First-principles data

According to r²SCAN+rVV10, the etch step (*Si)2(*SiH)SiF + H2O2(g) → (*Si)(*SiH)SiF(OH) + *Si(OH) (H2O2 breaking the Si-Si back bond) on Si(100)-(2×1) passivated with one H per dimer atom (two per dimer) (1.18 nm² cell) (remark: not checked against measurements) has a binding energy of the reactant on the surface before reaction (negative if bound) of -0.40 eV and a reaction energy relative to the separated reactants of -4.61 eV.

At the HSE06-D3(BJ)//r²SCAN+rVV10 level, the reaction O-Hf(C5H5)(NMe2)2* + H2O → O-Hf(NMe2)2(OH)* + CpH (co-reactant's ligand exchange; following O-H* + HfCp(NMe2)3 → O-Hf(C5H5)(NMe2)2* + HNMe2; the grafted Hf is bonded to one O of the surface) on α-cristobalite SiO2(101) with 4.9 Q3 silanols (single Si-OH) per nm² (1.63 nm² cell) (remark: not checked against measurements) shows a pre-reaction adsorption energy, negative when bound of -0.76 eV, a ΔE_rxn from the separated reactants to the separated products of 0.26 eV, a reaction energy from separated reactants to separated products, best site found of 0.19 eV, a reaction energy from separated reactants to adsorbed products, before desorption of -0.28 eV and a desorption energy E_des (gaseous product) of 0.54 eV.